At the r2SCAN+D3(BJ)-ATM level, V(Ti)⁰ (6-fold site) in Ti₁₀CuSb₅ (titanium copper antimonide) (C2) (32-atom supercell, referenced to the pure elements) shows an energy of formation of 1.71 eV.
According to DFT (LDA), V(Cl)⁰ in Rb₂PdF₂Cl₂ (Pmm2) (28-atom supercell, referenced to the pure elements) (remark: doubtful: it includes the strain energy of another functional's geometry) has an energy of formation of 3.03 eV.
According to DFT (r2SCAN), V(Pb)⁰ (next to 7 F) in Pb₇F₁₂Cl₂ (P6̄) (42-atom supercell, referenced to the pure elements) (remark: doubtful: two programs disagree under PBEsol) has an energy of formation of 5.85 eV.
According to PET-OMat-S (machine-learned potential), V(Ni)⁰ in intermetallic SrNiCu₂ (R3m) (32-atom supercell, referenced to the pure elements) has an energy of formation of 0.60 eV.
At the r2SCAN+D4 level, Cuᵢ⁰ in Na₂CdSiSe₄ (I4̄2m) (32-atom supercell, referenced to the pure elements) shows an energy of formation of 2.29 eV.
According to hybrid DFT (HSE06), P(In)⁰ (site 2 of 5) in ordered InP₀.₄As₀.₆ (Cm) (30-atom supercell, referenced to the pure elements) (remark: doubtful: it includes the strain energy of another functional's geometry) has an energy of formation of 2.85 eV.
At the TM level, Sc(Y)⁰ in YScSe₂ (yttrium scandium selenide) (P3̄m1) (36-atom supercell, referenced to the pure elements) (remark: doubtful: it includes the strain energy of another functional's geometry) shows an energy of formation of 0.46 eV.
At the PET-OMAD-S (machine-learned potential) level, V(Te)⁰ (6-fold site) in Ba₂Bi₂O₂Te₃ (C2/m) (27-atom supercell, referenced to the pure elements) shows an energy of formation of 1.83 eV.
According to PET-MAD-S 1.6 (machine-learned potential), V(Sb)⁰ (8-fold site) in LaAgSb₂ (lanthanum silver antimonide) (P4/nmm) (32-atom supercell, referenced to the pure elements) has an energy of formation of 1.36 eV.
According to HSE06+D3(BJ), Taᵢ⁰ in TaZrS₄ (tantalum zirconium sulfide) (P2/m) (24-atom supercell, referenced to the pure elements) (remark: doubtful: it includes the strain energy of another functional's geometry) has an energy of formation of -0.42 eV.
According to r2SCAN+D3(BJ), a neutral Te vacancy (site 3 of 4) in Sb4SSeTe4 (R3m) (40-atom cell, from the pure elements) has an energy of formation of 1.74 eV.
At the vdW-DF-C09 level, Snᵢ⁰ in intermetallic SrMgAlSn₂ (I4̄m2) (45-atom supercell, referenced to the pure elements) (remark: doubtful: it includes the strain energy of another functional's geometry) shows an energy of formation of 1.47 eV.
At the PET-MAD-S 1.6 (machine-learned potential) level, a neutral H interstitial in InGa5Al2P8 (Pm) (32-atom cell, from the pure elements) shows an energy of formation of 1.28 eV.
At the DFT (r2SCAN) level, a neutral Hf vacancy in Ca3Hf2ZrAs6 (C2/m) (36-atom cell, from the pure elements) shows an energy of formation of 6.08 eV.
According to hybrid DFT (HSE06), Hf(Si)⁰ (site 1 of 8) in Hf₂TiNbSi₈ (hafnium titanium niobium silicide) (Pm) (24-atom supercell, referenced to the pure elements) (remark: doubtful: it includes the strain energy of another functional's geometry) has an energy of formation of 1.70 eV.
At the r2SCAN+SOC level, a neutral Ir vacancy in NbIrCu4 (F-43m) (24-atom cell, from the pure elements) shows an energy of formation of 3.62 eV.
At the DFT (LDA) level, V(Zn)⁰ in ordered Mg₀.₅Zn₀.₅S (P4̄m2) (+1.5% biaxial (001) strain, 32-atom supercell, elemental reference states) (remark: doubtful) shows an energy of formation of 4.55 eV.
According to DFT-PBEsol, Cᵢ⁰ in ordered MgRh₂Sn₀.₅Ge₀.₅ (P4/mmm) (32-atom supercell, referenced to the pure elements) has an energy of formation of 2.92 eV.
At the hybrid DFT (HSE06) level, a neutral H vacancy (10-fold site) in NaCaLuH6 (P-6) (27-atom cell, from the pure elements) shows an energy of formation of 1.37 eV.
According to DFT (r2SCAN), V(Ni)⁰ (next to 5 Fe, 4 Ni and 3 Rh) in intermetallic Fe₄Rh₄Ni₅ (P1̄) (26-atom supercell, referenced to the pure elements) has an energy of formation of 1.83 eV.
According to DFT (r2SCAN), Ti(Ga)⁰ in intermetallic Ti₅InGa₂ (I4/mcm) (32-atom supercell, referenced to the pure elements) has an energy of formation of 1.35 eV.
At the DFT (r2SCAN) level, Sb(Pd)⁰ (site 2 of 5) in Pd₁₄InSb (palladium indium antimonide) (P4/mmm) (32-atom supercell, referenced to the pure elements) shows an energy of formation of -1.48 eV.
According to AM05, V(Ti)⁰ (next to 3 C and 3 O) in Ti₄C₃O (R3̄m) (32-atom supercell, referenced to the pure elements) (remark: doubtful: it includes the strain energy of another functional's geometry) has an energy of formation of 3.97 eV.
According to PET-OMat-S (machine-learned potential), Ag(Mg)⁰ in intermetallic Mg₂Sc₃Ag₃ (P1̄) (32-atom supercell, referenced to the pure elements) has an energy of formation of -0.26 eV.